Formula	Symmetry	Case	Theory	Remark	Isotropic ¹¹⁵In hyperfine coupling a [MHz]	Axial ¹¹⁵In hyperfine coupling b (A∥ = a + 2b) [MHz]
bixbyite In₂O₃	-	In-site Mg complexed with the In vacancy, charge -1, spin 1/2, on the In site with 6 O at a mean 2.18 Å and the In site with 6 O at a mean 2.19 Å, about C1 symmetry, nucleus: In with 6 O at 2.11 to 2.47 Å, 2.47 Å from the atom with the most spin	PBEsol on HSE06 geometries	the isotropic part lacks core polarization	-42.5	-0.37
ZnGaInO₄	P2/m	Zn-site Al complexed with O-site N, Ga and Zn ordered in rows, charge +1, spin 1/2, on the O site with 2 Ga and 2 Zn at a mean 2.03 Å, about Cs symmetry, nucleus: In with 6 O at 2.15 to 2.23 Å, 3.19 Å from the atom with the most spin	r²SCAN on HSE06 geometries	the isotropic part lacks core polarization	-15.5	-0.44